Calculated properties

Formula, Symmetry, Case, Theory, Remark, Result
"SiMe2(NMe2)2 adsorbed on hydroxylated hexagonal La2O3(0001), with 10.0 OH per nm²", -, "coverage 0.83 per nm², intact", HSE06-D3//r2SCAN+rVV10, "not checked against measurements; one of several forms of this termination; the surface is metastable, as it has a lower form", binding energy to the surface (negative if bound) -1.12 eV
fourth intermediate in the aqueous cleavage of the Si-N bond of Si(NH2)3-NHSi(OH)3 (a cluster model of silicon nitride) by HF with H3O⁺, -, "3 further explicit waters, etchant at 1 mol/L, its parts already together, associative path; at this point: adduct", B3LYP-D4/C-PCM, -, interatomic distance r(Si-N) for the bond to the departing group 1.788 Å
rhombohedral nickel carbide, -, r2SCAN structure, LAK, -, "ρ₀λ product along a (constant mean free path approximation) 12.2 ×10⁻¹⁶ Ω m²; ρλ along the c axis at constant λ 8.96 ×10⁻¹⁶ Ω m²; resistivity times electron mean free path (same λ for all states, from the directional mean of the conductivity) 10.9 ×10⁻¹⁶ Ω m²"
molybdenum, No. 229, "(9 9 -2) surface, unreconstructed, vicinal to (110)", PBEsol, not checked against measurements, work function Φ 4.45 eV
substitutional F_O at the 180° domain boundary on (100) in tetragonal PbTiO3, -, "with a and b clamped to SrTiO3, charge +1, defect at (0.5, 0.5, 0) of the non-polar parent's cell, one defect per 65 Å² of wall", LDA on r2SCAN+rVV10 geometries, "not checked against measurements; uncorrected for its images' field, which can attract the wall", "E_bind (defect–wall, positive when attractive) 0.156 eV; defect energy offset between the two domains, magnitude 0.000 eV"
β-Ga2O3, C2/m, "In on Ga's site next to interstitial H, charge +1, at a 6-fold site of Ga, C1 symmetry, local vibrational mode: the 3rd highest of 3, a bend or wag of H across its bond to O", PBEsol at r2SCAN's lattice, may lie within the host's longitudinal optical band, "harmonic vibrational frequency (80-site supercell, single k-point) 917 1/cm"
CH2CHCHCHCHCH ring adsorbed on N/Ti-terminated TiN(100), -, -, optB88-vdW//rev-vdW-DF2, the same calculation in rev-vdW-DF2 missed its lab check, formation energy relative to CH4(g) and H2(g) 5.54 eV
substitutional Ag on the Ta site in amorphous Ta50C25N25, -, mean over sites, r2SCAN, not checked against measurements; a learned potential made the glass, substitution energy with bulk Ag and bulk Ta as reference states 2.87 eV
bare Ir(111), -, "F atom (bonded to C; one of 6 alike) of intact adsorbed hexafluoroacetylacetone (enol), coverage 0.98 per nm²", RPBE ΔSCF on r2SCAN+rVV10 geometries, "its lab check passed, but had no case like this", BE(F 1s) relative to the Fermi edge with single-line experimental calibration 686.87 eV
amorphous oxide with a metal composition of In:Ga:Zn = 1:1:2, -, "Ga atom (neighbours O at 1.78, 1.82, 1.87 and 2.03 Å; nearest metal Zn at 2.90 Å; 4.48 Å from the defect) at interstitial H (charge 0; as H on metal; nearest metals Zn at 1.6 Å, Zn at 2.1 Å, Zn at 2.8 Å, Zn at 3.2 Å and In at 3.3 Å)", HSE06 on r2SCAN geometries, a learned potential made the glass; the structure isn't a minimum in HSE06; this method's Ga and In couplings were 30 to 70% too small in two measured radicals; the isotropic part lacks core polarization; this form is never the stable one in HSE06, isotropic ⁶⁹Ga hyperfine interaction A_iso 37.9 MHz; smallest-magnitude ⁶⁹Ga A-tensor principal value 32.5 MHz; ⁶⁹Ga hyperfine principal value (intermediate in magnitude) 33.4 MHz; ⁶⁹Ga hyperfine tensor eigenvalue of greatest magnitude 47.7 MHz
"near-interface V_N, Si3N4 on the polar faces of Al0.25Ga0.75N", -, "0.8 Å into the Al0.25Ga0.75N from interface 2, the N face, (000-1), of Al0.25Ga0.75N against Si3N4, at a site bonded to 3 Ga + 1 Si", HSE06, one site in one model, "total spin magnetization in charge state -1 0.00 μB; shortest distance between neighboring atoms across the vacancy, Si-Ga, charge state -1 2.47 Å"
otherwise clean Si(001)-2×1 with an in-plane strain of −1.5%, -, "reaction H* + H* → H2(g) (recombinative desorption) at neighbouring atoms of two dimers in one row (Si-H and Si-H), 2.29 nm² cell", r2SCAN+rVV10, -, "TS distance between the two H atoms that become bonded 0.90 Å; TS bond length of the shorter of the two Si–H bonds that are cleaved 1.91 Å; R(Si-H) in the transition-state geometry, longer of the two bonds broken 2.00 Å; lower bound on the size of the imaginary frequency along the reaction coordinate at the TS 340 1/cm"
hydrogen-terminated 4H-SiC(0001) with one Si-H bond per top-layer Si atom, -, "etch step (*C)SiH3 + H(g) → *C• + SiH4(g) (H• breaking the last Si-C back bond, from the Si side; once the site has reacted with 2 H2), 0.98 nm² cell", HSE06-D3(BJ)//r2SCAN+rVV10, this method missed its lab check on barriers; a lower path may exist; on the hexagonally stacked one of this polytype's two terraces; other bonds change too; semilocal DFT tends to lower or remove radicals' barriers, "barrier height ΔE‡ above the adsorbed pre-reaction complex 0.24 eV; TS energy relative to isolated reactants 0.22 eV; maximum energy increase from any state to any later state along the reaction path, counting desorption 0.35 eV"
gas-phase reaction ReI → Re + I, -, -, PBE0-D3(BJ), a ground state's spin is unsure, "d_reactant(Re-I), leaving ligand 2.688 Å; total Mayer-Wiberg bond order to the leaving ligand 0.81; relaxed force constant of the dissociating bond 131 N/m; Bader charge of the leaving ligand in the reactant -0.48 e; De to unrelaxed fragments 248 kJ/mol"
Si(NH2)2(NHSiH3)2 + H3PO4 reaction leading to SiH3(NH2) + Si(NH2)2(NHSiH3)(OP(O)(OH)2) in an aqueous medium, -, "undissociated molecules at 1 mol/L in pure water, no explicit solvent", r2SCAN-D4/SMD//B3LYP-D4, checked against only a few measurements, free-energy change ΔG from reactants to products at 25 °C -71.6 kJ/mol
reaction Rh(acac) + HCl → RhH(acac)Cl in the gas phase, -, acac: acetylacetonate, r2SCAN-D4//ωB97X-D3(BJ), the same calculation in ωB97M-V missed its lab check on transition metals' reaction enthalpies; a ground state's spin is unsure, heat of reaction ΔH at 298 K -206.2 kJ/mol
α-aluminum oxide, No. 167, "ruthenium dopant on an aluminum site, in its lowest form at each charge", DD-r2SCAN, not checked against measurements, "relaxation volume at charge +1, Fermi level at the top of the valence band 6.0 Å^3; relaxation volume of the defect with charge +1, electron chemical potential at the CBM 14.0 Å^3"
gas-phase dissociative ionization e⁻ + TiCl2(OEt) → TiCl(OEt) + Cl⁺ + 2 e⁻, -, -, B2GP-PLYP-D3(BJ)//ωB97X-D3(BJ), not checked against measurements, thermochemical onset at 0 K 17.62 eV
ilmenite DyAlO3, -, "stress-free, space group R-3", HSE06 on r2SCAN+rVV10 geometries, not checked against measurements; the ilmenite-type cell's phonons weren't tested; 4f levels left out, calculated VBM–CBM gap 6.45 eV
polar orthorhombic HfO2 (space group 29) with cation-site Ca at 3.12% and compensating O vacancies on 1.56% of the O sublattice, -, "(001) film at 0% biaxial strain, one quasi-random Hf31CaO63 cell", r2SCAN, not checked against measurements, "mean static relative permittivity at constant strain 21.5; film k value (static, out-of-plane, fixed strain) 22.4; orientationally averaged ε∞ 4.65; clamped static relative permittivity along a (long axis) 19.2; static dielectric constant along b at fixed strain 23.0; εcc(0) at fixed strain, c being the polar axis 22.4"
NH3* → NH2* + H* on acac-precovered Rh(111) (1.3 acac/nm²), -, "1.57 nm² cell, acac: acetylacetonate", optB88-vdW//rev-vdW-DF2, not checked against measurements, "reaction energy relative to isolated adsorbed species, without coadsorbate interactions 0.34 eV"
amorphous oxide with a metal composition of In:Ga:Zn = 5:1:6, -, "O atom (bonded to 4 Zn; 3.29 Å from the defect) at an O vacancy holding one H (charge +1; as H on metal; the missing O was bonded to 1 In, 1 Ga and 1 Zn; nearest metals Ga at 1.8 Å, Zn at 2.0 Å, In at 2.5 Å, Zn at 3.3 Å and In at 3.8 Å)", r2SCAN, "not checked against measurements; a learned potential made the glass; without the cell's charged background, about 0.2 eV higher per unit of positive charge; with the core hole its sign may differ", initial-state O 1s core-level binding energy shift relative to the O average in the defect-free film 0.33 eV; initial-state O 1s core-level binding energy shift relative to the same atom in the defect-free structure 0.10 eV
amorphous ZrO2 on amorphous Al2O3, -, Al atom (bonded to 4 O at 1.81 to 1.97 Å; 1.6 Å from the defect's centre; 2.0 Å into the amorphous Al2O3 from the interface) at an O vacancy (charge 0; 0.3 Å into the amorphous Al2O3 from the interface) in a stack, r2SCAN ΔSCF on HSE06 geometries, atoms' shifts narrowly missed their lab check; one small model of the interface; the frozen core made Al's shifts 12% off in test molecules, Al 2p core-level shift relative to the same atom in the defect-free structure -0.72 eV
the gas-phase dissociation MoCpH → MoH + Cp, -, -, ωB97M-V//ωB97X-D3(BJ), not checked against measurements; a ground state's spin is unsure, bond dissociation energy at 0 K 3.13 eV
monoclinic zirconium dioxide, -, "complex formed by a chlorine dopant on an oxygen site and an oxygen vacancy, charge +3, on the O site with 3 Zr at 2.05 to 2.16 Å, atom: O with 4 Zr at 2.03 to 2.33 Å, 3.0 Å from the defect", PBEsol ΔSCF on r2SCAN geometries, such values missed their lab check, O 1s binding energy shift with respect to the corresponding site in the pristine bulk 0.91 eV; O 1s XPS chemical shift vs. the mean of all oxygen sites in the defect-free crystal 1.13 eV
CoSi, P213, Si vacancy, r2SCAN, not checked against measurements, migration volume ΔVm 3.1 Å^3; magnitude of the imaginary frequency at the saddle point 3.4 THz
neutral aqueous hydrolysis of Ge(SiH3)2F–SiH3 (a cluster mimicking SiGe) at the Ge–Si bond, -, "3 further explicit waters, in pure water, associative path", PBE0-D3(BJ)/SMD//B3LYP-D4, "this method missed its lab check; no saddle was found, so a constrained structure stands in for it", Gibbs free energy change at 25 °C from the separated reactants to transition state 1 (Ge-O bond-forming step) 36.3 kJ/mol
a free-standing (100) film of 8 cation layers cut from anatase (I41/amd) TiO2, -, "2×1 cell, with 2 NH3 taken up on each face per 72 Å² cell", one-shot HSE06 on r2SCAN+rVV10 orbitals and geometries, not checked against measurements; these methods wrongly put other TiO2 phases below rutile, E − E(bulk P42/mnm rutile + free NH3) at 0 K 18.3 meV per cation; bulk energy of the corresponding polymorph with respect to rutile (P42/mnm) -90.5 meV per cation
polar orthorhombic ZrO2 (space group 29) with cation-site Ba at 3.12% and compensating O vacancies on 1.56% of the O sublattice, -, "stress-free, one quasi-random Zr31BaO63 cell, lowest unconstrained path found for polarization reversal in 32 formula units", r2SCAN+rVV10, -, VTS per cation 34.45 Å^3; calculated VBM–CBM gap (at the transition state) 4.30 eV
gaseous AcOEt, -, name: ethyl acetate, PBE0-D3(BJ)//ωB97X-D3(BJ), -, vertical ionization potential 10.14 eV; AIE 9.72 eV
α-quartz SiO2(0001) with 9.7 geminal silanols per nm², -, "C atom (in C12H33N4Zr; bonded to 3 H and C; C-C 1.52 Å; one of 3 alike) of reacted Zr(NEtMe)4 (turned into C12H33N4Zr (with H from the slab, on O)), coverage 0.70 per nm²", r2SCAN ΔSCF on r2SCAN+rVV10 geometries, not checked against measurements; other products may be lower, core-level C 1s binding-energy shift (relative to C bonded to 3 H and C in gaseous Zr(NEtMe)4) -0.07 eV; initial-state part of the C 1s shift (relative to C bonded to 3 H and C in gaseous Zr(NEtMe)4) 0.54 eV; final-state (screening) part of the C 1s shift (relative to C bonded to 3 H and C in gaseous Zr(NEtMe)4) -0.61 eV
loss of one N(CH3)2 ligand from Al(N(CH3)2)3F* to form Al(N(CH3)2)2F* + N(CH3)2* on the Al-terminated RuAl(100) facet, -, -, harmonic transition-state theory on r2SCAN+rVV10//rev-vdW-DF2, the same calculation in rev-vdW-DF2 missed its lab check on barriers, "log10 k_fwd (s⁻¹) at 200 °C 7.1; log10 k_fwd (s⁻¹) at 300 °C 8.1; log10 k_fwd (s⁻¹) at 400 °C 8.8; common logarithm of the rate constant of the back reaction in s⁻¹ per site, at 300 °C and unit coverages 4.4"